Simulation summary

Task: estimate the DFT-PBE result for a (101̄0) slab of Pd₃PtTe₄ (space group #164) (10.8 Å thick film).
Answer: work function 4.7 eV

Q: What does rVV10 give for WMo₃Se₄Te₄ (space group #156)?
A: The unit-cell parameter a is 3.473 Å and the lattice parameter c is 27.41 Å.

Q: What does PET-OMat-S (machine-learned potential) give for the neutral nitrogen vacancy (V_N) in TaMoN₂ (space group #164) (36 atoms per supercell, pure elements as reference)?
A: The ΔEf is 2.4 eV.

Task: estimate the DFT-r2SCAN result for the (001) surface of TiO2-II (space group Pbcn) (4.9 Å film).
Answer: E_surf 1.2 J m-2
In the lab, TiO2 (rutile, P42/mnm) shows a mean surface energy of 2.2 J/m² (calorimetry).

Task: estimate the rev-vdW-DF2 result for a (112̄0) slab of NaTaO₃ (space group #161) (8.2 Å thick film).
Answer: electron affinity 3.9 eV

Q: What does DFT-PBE give for a (112̄0) slab of ordered CdS₀.₈Se₀.₂ (space group #160) (4.2 Å thick film)?
A: The mean nearest-neighbour distance is 2.491 Å, the film thickness (nucleus to nucleus) is 2.809 Å and the closest atom–atom distance is 2.475 Å.

Task: estimate the DFT (LDA) result for a (010) slab of TaNSe (space group #14) (8.6 Å thick film).
Answer: mean nearest-neighbour distance 2.169 Å, film thickness (nucleus to nucleus) 8.644 Å and closest atom–atom distance 1.869 Å

Q: What does DFT-PBE give for a (110) slab of Fe₂PtNi (space group #47) (4.3 Å thick film)?
A: The work function is 4.8 eV.

Task: estimate the DFT (LDA) result for a (112̄0) slab of Bh CoPt (5.4 Å thick film) (remark: doubtful: it includes the strain energy of another functional's geometry).
Answer: E_surf 2.6 J m-2

Q: What does SCAN give for tungsten-site zirconium (Zr_W) (next to 4 Mo and 4 W) in ordered W₀.₅Mo₀.₅ (space group #47) (with 25% zirconium)?
A: The mean density of states in a window of roughly ±0.4 eV centred on EF is 0.482 states/eV per atom.

Q: What does DFT-PBEsol give for a (100) slab of SnSi₂Ge₃ (space group #119) (6.1 Å thick hydrogen-passivated film)?
A: The calculated electronic band gap is 1.0 eV.

Q: What does DFT-PBE give for the (11-20) surface of Cd2Zn2SeTe3 (space group R3m) (11.1 Å film)?
A: The VBM depth below vacuum is 5.3 eV.